DFT results

the Ni3Cu (100) surface in No. 123 (top layer a half-occupied layer of Ni, then NiCu) was studied in r2SCAN meta-GGA, where its WF equals 4.43 eV.

Within HSE06 hybrid DFT, Ge on Sb's site in YNiSb in F-43m is found to have a (-/0) defect level above the top of the valence band of 0.02 eV and a (-/0) defect level below the bottom of the conduction band of 0.42 eV.

Within r2SCAN+rVV10 with HSE06 band edges, antisite O on the Se sublattice (O_Se) in Ba2OSe in No. 31 is found to have a photoluminescence linewidth at 300 K for recombination of a conduction-band electron with the defect in charge state +1 of 0.48 eV.

the LaV(PO4)2 (100) surface in No. 5 (top layer O, then O, from the bulk band edges) was studied in r2SCAN+U, where its IP equals 7.41 eV.

Within r2SCAN meta-GGA, the ordered Fe3Sn0.5Si0.5 (001) surface in No. 123 (top layer 2 Fe, then FeSi and, on the other side, top layer FeSn, then 2 Fe) is found to have a surface energy averaged over both terminations of 1.58 J m⁻² and an average tensile surface stress (τ11 + τ22)/2 of 1.5 N/m.

An Au interstitial (Au_i) in monoclinic HfO2 was studied in HSE06 hybrid DFT (remark: further charges may be stable), where its ZPL energy for electron capture by the +2 charge state equals 3.61 eV, its Franck–Condon relaxation energy on electron trapping by the +2 charge state equals 1.77 eV, its PL peak position for radiative electron capture by the +2 charge state equals 1.84 eV and its photoluminescence linewidth at 300 K for recombination of a conduction-band electron with the defect in charge state +2 equals 0.84 eV.

LiAl(NH2)4 in P21/c was studied in r2SCAN+rVV10, where its exfoliation energy normalised by in-plane area equals 15.3 meV/Å², its layer exfoliation energy (ΔE_exf) equals 23 meV/atom, its single-layer ionization energy (IE) equals 5.10 eV, its 1L electron affinity equals 1.00 eV and its vertical distance between the top and bottom atoms of a layer equals 4.76 angstrom.

The (100) surface of Ni3Mo2O8(SeO3) in P-1 (ending in O over Ni, O, O and MoO, from the bulk band edges) was studied in HSE06 hybrid DFT, where its E_vac − E_CBM equals 3.79 eV.

BiAuS2 in No. 6 was studied in r2SCAN+rVV10, where its Au–S nearest-neighbor distance equals 2.33 angstrom and its Bi–S nearest-neighbor distance equals 2.60 angstrom.

ThSbNSe2 in No. 129 was studied in r2SCAN+rVV10, where its vertical distance between the top and bottom atoms of a layer equals 11.35 angstrom, its monolayer strain on release from the crystal equals -0.2 %, its interlayer d-spacing of the bulk equals 14.47 angstrom and its shortest interlayer contact equals 3.49 angstrom.

Within r2SCAN with HSE06 band edges, a P interstitial (P_i) in bixbyite In2O3 in No. 206 (remark: further charges may be stable) is found to have a zero-phonon line energy E_ZPL for capture of a hole by the defect with charge +3 of 1.90 eV and a reorganization energy for hole capture by the q = +3 defect of 2.14 eV.

A substitutional Li impurity at the Cd site (Li_Cd) in CdSiAsP in No. 9 was studied in r2SCAN with HSE06 band edges, where its (-/0) defect level above the top of the valence band equals 0.02 eV and its (-/0) defect level below the bottom of the conduction band equals 1.79 eV.

Within r2SCAN+rVV10, HfTeSe in No. 12 is found to have a density of states at the Fermi level with spin-orbit coupling of 0.04 per eV per atom.

Within r2SCAN meta-GGA, the H-Be pair (H_i–Be_Ga) in zinc-blende GaAs (remark: at or just beyond a band edge in HSE06) is found to have a (2-/0) defect level above the top of the valence band of 1.20 eV.

Within HSE06 hybrid DFT, an Al interstitial (Al_i) in WZ AlAs (remark: further charges may be stable) is found to have a (+/2+) defect level above the top of the valence band of 0.50 eV, a (+/2+) defect level below the bottom of the conduction band of 1.89 eV, a (0/+) defect level above the top of the valence band of 2.35 eV and a (0/+) defect level below the bottom of the conduction band of 0.04 eV.

Within r2SCAN with HSE06 band edges, a substitutional Hf impurity at the La site (Hf_La) in La2Zr2O7 pyrochlore (remark: further charges may be stable) is found to have a (-/+) defect level above the top of the valence band of 4.40 eV, a (-/+) defect level below the bottom of the conduction band of 1.20 eV, a (3-/-) defect level above the top of the valence band of 4.62 eV and a (3-/-) defect level below the bottom of the conduction band of 0.98 eV.